Simulation summary

Within MS1, the AgSbSe<sub>3</sub> (100) surface (C2/m) (film thickness 20.4 Å) is found to have a density of states within about 0.2 eV of the Fermi level of 0.499 states/eV per atom.
Within r2SCAN, the (110) surface of ScPt2Si (Cmcm) (3.4 Å film) is found to have a work function of 2.76 eV.
Within PBEsol, Nb<sub>4</sub>C<sub>2</sub>SiGe (P-6m2) (remark: without LO-TO splitting) is found to have a top optical phonon of 626 cm-1.
KRbZrCl4Br2 (I-4) was studied in HSE06, where its density equals 2.914 g/cm³, its mean distance to the nearest neighbour equals 2.704 Å, its lattice constant a equals 7.369 Å, its lattice constant c equals 10.86 Å, its mean distance from Rb to its 12 nearest neighbours equals 3.762 Å and its mean distance from K to its 12 nearest neighbours equals 3.756 Å.
A neutral zinc monovacancy (site 8 of 8) in ordered ZnS<sub>0.125</sub>Se<sub>0.875</sub> (R3m) (vs. pure elements, 48 atoms/cell) was studied in HSE06 (remark: doubtful: it includes the strain energy of another functional's geometry), where its defect formation energy equals 4.52 eV.
CrPO<sub>5</sub> (P4/n) was studied in rVV10 (remark: without LO-TO splitting), where its top optical phonon equals 1074 cm-1.
the Hf<sub>2</sub>InN (11-20) surface (R3m) (film thickness 8.0 Å) was studied in r2SCAN, where its work function equals 3.48 eV.
Within r2SCAN, iron at the silver position in wurtzite-stannite Ag<sub>2</sub>HgSnSe<sub>4</sub> (1/8 substitution) (remark: doubtful) is found to have a substitution energy of 0.25 eV.
Within r2SCAN+rVV10, Sc<sub>3</sub>Co<sub>8</sub>Sn (P3m1) is found to have a density of states within about 0.4 eV of the Fermi level of 0.859 states/eV per atom, a spin polarisation near the Fermi level of -57.04 % and a largest spin moment on one atom of 1.820 μB.
Within r2SCAN, a (111)-cut slab of VPd<sub>3</sub> (approx. thickness 11 Å, Zn instead of the outermost Pd) is found to have a work function of 4.49 eV.
CuGeO<sub>3</sub> (P2<sub>1</sub>/c) was studied in HISS, where its largest spin moment on one atom equals 0.795 μB.
Within LDA, the LaSnO (100) surface (P4/nmm) (film thickness 6.1 Å) is found to have a work function of 2.86 eV.